Simulation summary

We ran ωB97X-D3(BJ) on the gas-phase protolysis Co(tmeda)Cl2 + CH3OH → Co(tmeda)(CH3O)Cl + HCl (tmeda: tetramethylethylenediamine) and found that its interatomic distance R(Co-O) of the newly created bond in the first product is 1.84 Å, its BO_Mayer(Co–O) of the new bond in product 1 is 0.79, its q_Co (Hirshfeld, product 1) is 0.28 e, its H-Cl bond length in the second product (bond formed by the reaction) is 1.28 Å and its Mayer bond order of the new H-Cl bond in the second product is 0.99.
We ran ωB97X-D3(BJ) on gaseous CoO (name: cobalt monoxide) and found that its distance between the cobalt and oxygen atoms is 1.611 Å.
When the gas-phase oxygen transfer CoCp(CO) + N2O → CoOCp(CO) + N2 is calculated with ωB97X-D3(BJ) (remark: a species has a lower, rearranged form), the interatomic distance R(Co-O) of the newly created bond in the first product is 1.66 Å, the BO_Mayer(Co–O) of the new bond in product 1 is 1.45 and the q_Co (Hirshfeld, product 1) is 0.14 e.